Computed values

r2SCAN shifted to the HSE06 gap predicts that K9Sm3Si12O32F2 [P-1] has a n(589 nm) at 25° from the b axis of 1.56, a refractive index at 589 nm at 23° to the c axis of 1.56 and a refractive index at 589 nm in a direction 24° from the a axis of 1.57.